Simulation summary

1. AgCd$_{2}$AlS$_{4}$ [I$\bar{4}$2m]: r2SCAN, averaged at 300 K, over all directions mean hole mass 2.17 mₑ
2. Ti2Nb3Co4CuGe5 [Pnma]: HSE06 theoretical band gap 0.00 eV
3. RhAsTe (100) [P2$_{1}$3]: r²SCAN ionization potential 4.93 eV
4. RbBaP [P6$_{3}$/mmc]: r2SCAN+rVV10 volume 32.0 Å³/atom
5. SrTeO3 [Pbcn]: r2SCANh magnetic moment 0.00 μB/atom
6. Sc$_{3}$PS$_{3}$ [Pm$\bar{3}$m]: r2SCAN+rVV10 density 3.12 g/cm³, energy above competing phases 111 meV/atom, cohesive energy 5.59 eV/atom
7. Li$_{3}$Pd$_{2}$CuH$_{9}$ [R$\bar{3}$m]: r²SCAN formation energy -0.14 eV/atom
8. Sc$_{6}$Fe$_{16}$Ga$_{7}$Si [Fm$\bar{3}$m]: r²SCAN magnetic moment 1.37 μB/atom
9. Co2P [Fm-3m], (210) surface, no spin: GGA-PBEsol work function 5.09 eV
10. BeP$_{2}$ (beryllium diphosphide) [Pna2$_{1}$]: HSE06 theoretical band gap 2.04 eV
11. MgBe$_{25}$Te$_{26}$ (13$\bar{4}$0) [P3]: r²SCAN surface energy 0.38 J/m2
12. ScTiN$_{2}$ [R$\bar{3}$m]: r²SCAN resistivity at 300 K 15.3 μΩ cm
13. Tl4CaO3 [R-3m], carriers: both: HSE06 with spin-orbit coupling where it matters, averaged at 300 K mean hole mass in HSE06 0.62 mₑ
14. Zn4MnO5 [I-4m2]: r2SCAN+U magnetic moment 0.00 μB/atom
15. Be10O7N2 [R3m]: r²SCAN formation energy -2.48 eV/atom
16. WMo6 [R-3m]: r2SCAN+D4 magnetic moment 0.00 μB/atom
17. Tl2CdO2 [P-3m1]: r2SCAN+rVV10 volume 18.4 Å³/atom
18. MgNiO$_{2}$ [R$\bar{3}$m], temperature: 300: HSE06 (remark: without scattering by spins) lattice thermal conductivity in its best direction at 300 K by the Boltzmann equation in HSE06 26.07 W/(m K), mean lattice thermal conductivity with one isotope of each element at 300 K by the Boltzmann equation in HSE06 25.90 W/(m K), lattice thermal conductivity along a at 300 K by the Boltzmann equation in HSE06 26.07 W/(m K), lattice thermal conductivity along b at 300 K by the Boltzmann equation in HSE06 26.07 W/(m K), lattice thermal conductivity along c at 300 K by the Boltzmann equation in HSE06 21.54 W/(m K)
19. NaGaSnP$_{2}$ [P6$_{3}$mc], temperature: 300: Boltzmann equation in r2SCAN+rVV10 mean lattice thermal conductivity at 300 K by the Boltzmann equation in r2SCAN 5.39 W/(m K), lattice thermal conductivity in r2SCAN with dispersion forces at 300 K in the worst direction 1.63 W/(m K), ratio of the lattice thermal conductivity in r2SCAN with dispersion forces at 300 K in the best direction to that in the worst 4.5, mean width of the phonons, as a share of their frequency, in r2SCAN with dispersion forces at 300 K 1.6 %, share of the lattice thermal conductivity that is tunnelling between modes at 300 K by the Boltzmann equation in r2SCAN 1.43 %
20. Zn$_{8}$TeSe$_{7}$ [F$\bar{4}$3m]: r²SCAN density 5.33 g/cm³, energy above competing phases 13 meV/atom, cohesive energy 2.79 eV/atom
21. La$_{2}$Y [Cmcm], spin-orbit: if heavy: anisotropic Eliashberg theory in r2SCAN (remark: relaxed again to a volume 8% larger than its try's) superconducting temperature by anisotropic Eliashberg theory in r2SCAN, with any correction for spin-orbit coupling 6.8 K
22. (SOF3)(BF4) [R3m], (10-14) surface: r2SCAN+rVV10 surface energy 0.24 J/m2
23. Sr$_{3}$PbSeS$_{3}$ [P4/mmm]: r2SCAN+rVV10 shear modulus 33 GPa, Young's modulus 82 GPa
24. SnS (tin monosulfide) [Pca2$_{1}$]: r2SCAN+rVV10 magnetic moment 0.00 μB/atom
25. Na$_{5}$Ca$_{2}$LaN$_{2}$ [P$\bar{3}$m1]: vdW-DF-cx formation energy -0.55 eV/atom
26. ZnAl$_{2}$SiN$_{4}$ [I$\bar{4}$2m], temperature: 300, mass of: Zn, mass: 27.0: Boltzmann equation in r2SCAN, with Zn's mass set to 27 mean lattice thermal conductivity at 300 K by the Boltzmann equation in r2SCAN, with one element's mass changed 115.39 W/(m K), lattice thermal conductivity in its best direction at 300 K by the Boltzmann equation in r2SCAN, with one element's mass changed 120.09 W/(m K), lattice thermal conductivity in its worst direction at 300 K by the Boltzmann equation in r2SCAN, with one element's mass changed 113.04 W/(m K), ratio of the best direction's lattice thermal conductivity to the worst's at 300 K by the Boltzmann equation in r2SCAN, with one element's mass changed 1.06, mean lattice thermal conductivity with one isotope of each element at 300 K by the Boltzmann equation in r2SCAN, with one element's mass changed 119.97 W/(m K), mean width of the phonons, as a share of their frequency, at 300 K by the Boltzmann equation in r2SCAN, with one element's mass changed 0.31 %
27. Cs2RbGaOS2 [P21/c]: r²SCAN electronic permittivity by r2SCAN 3.28
28. Ti$_{5}$Ge$_{2}$N$_{8}$ (100) [Cmmm]: r²SCAN surface energy 1.40 J/m2
29. LiPd$_{2}$Be$_{15}$ [P3m1]: r²SCAN volume 8.9 Å³/atom
30. Ca$_{2}$C$_{12}$As [P$\bar{3}$m1]: r²SCAN shear modulus 78 GPa, Young's modulus 191 GPa
31. AsCsGaSb3 [#62]: r2SCAN+rVV10 density 5.44 g/cm³, energy above competing phases -1 meV/atom, cohesive energy 2.92 eV/atom
32. SbAsSe$_{3}$ [P3m1]: HSE06, on the structure from r2SCAN+rVV10, of the electrons alone, at long wavelengths birefringence in HSE06 1.729, refractive index in HSE06 4.584